First-principles data

PBEsol predicts that tetragonal HfSi3C4 [No. 115] has a CBM effective mass of 0.38 m_0.
PET-OMat-S (machine-learned potential) gives orthorhombic AlMgLiO3 [No. 44] an average volume per atom of 8.6 Å³/atom.
PET-OMat-S (machine-learned potential) predicts that tetragonal CuLa3N3 [No. 123] has a formation energy from the elements of -1.16 eV per atom.
r2SCAN predicts that tetragonal AgNb8 [No. 139] (+1% (001) biaxial strain) has a DOS within ~0.2 eV of EF of 0.943 states/eV per atom, an E_strain of 2.623 meV/atom and a ⟨σ∥⟩ (tension positive) of 2.177 GPa.